Calculated properties

PBEsol gives the (010) surface of BiInSe3 (Pnma) (6.1 Å film) an electron affinity of 4.06 eV.

LDA gives a (112̄0)-oriented rhombohedral Ag₂Cu₅ surface (R3̄m, No. 166) (5.3 Å film) a density of states within about 0.2 eV of the Fermi level of 0.326 states/eV per atom.

SevenNet-0 (machine-learned potential) gives orthorhombic Gd₂GePd₄Si₃ (Amm2, No. 38) a shear modulus (Hill average) of 34.58 GPa, a Young's modulus (Hill average) of 94.76 GPa, a highest zone-centre vibration of the computed cell of 403.2 cm⁻¹, an energy of mixing from GdPd2Si2 and GdPd2Ge2 in the I4/mmm structure of -10.23 meV/atom, a Poisson's ratio (Hill average) of 0.370 and a longitudinal speed of sound in a polycrystal of 4.482 km/s.

PBEsol gives monoclinic Cd₄SeTe₄Zn (Cm, No. 8) (remark: without LO-TO splitting) a highest zone-center phonon of 201 cm-1.

r2SCAN predicts that lead at the tantalum position (site 1 of 2) in trigonal N₄Ta₂TiW (P3m1, No. 156) (1 in 8) has a lattice constant a of 2.914 Å, a lattice constant c of 11.55 Å, a mean distance from the doped site to its 6 nearest neighbours of 2.424 Å and a change in volume per atom of 2.515 %.

r2SCAN+D3(BJ) gives molybdenum at the tungsten position (next to 2 S and 4 Se) in monoclinic S₅Se₃TaW₃ (Pm, No. 6) (1 in 6) a density of states within about 0.4 eV of the Fermi level of 0.217 states/eV per atom.

MACE-MPA-0 (machine-learned potential) gives tetragonal Nb₇Ta (I4/mmm, No. 139) (remark: without LO-TO splitting) a highest zone-center phonon of 208 cm-1.

r2SCAN gives hexagonal RuSe₂Zr₆ (P6̄2m, No. 189) a density of states within about 0.4 eV of the Fermi level of 0.728 states/eV per atom, a shear modulus (Hill average) of 60.74 GPa, a Young's modulus (Hill average) of 157.0 GPa, an elastic constant C11 of 198.1 GPa, an elastic constant C12 of 82.59 GPa and an elastic constant C13 of 96.48 GPa.

r2SCAN predicts that monoclinic Cd₂SSe₄TeZn₄ (Cm, No. 8) has a formation energy of -0.76 eV/atom.

LDA predicts that phosphorus at the selenium position (site 4 of 4) in a sheet of Se₈TaZr₃ (12.5% P) has a density of states within about 0.4 eV of the Fermi level of 0.199 states/eV per atom.

r2SCAN predicts that monoclinic BC₅Mo₂Si₂Ta₂ (Cm, No. 8) (close pair) has a shortest distance between the two B atoms of 3.131 Å.

r2SCAN predicts that germanium at the silicon position in orthorhombic PdSiZr (Pnma, No. 62) (1 in 8) has a lattice constant a of 6.653 Å, a lattice constant b of 3.899 Å, a lattice constant c of 7.634 Å, a mean distance from the doped site to its 9 nearest neighbours of 2.705 Å and a change in volume per atom of 0.551 %.